Computed values

According to r2SCAN meta-GGA, Mg2Ni3Si (R-3m) has a wavenumber of the lowest-lying optical phonon at the Brillouin zone centre (negative if imaginary) of 133.8 cm-1.
At the r2SCAN meta-GGA level, δ-WN (P$\bar{6}$m2) shows a wavenumber of the lowest-lying optical phonon at the Brillouin zone centre (negative if imaginary) of 471.7 cm-1.